DFT results

Ta_Al in NiAl(100) (Al-terminated, top-plane site) / BEEF-vdW on rescaled rev-vdW-DF2 geometries (remark: the same calculation in rev-vdW-DF2 missed its lab check on pure metals) / impurity segregation energy, E(this site) − E(same site type 5.7 Å deep): 0.04 eV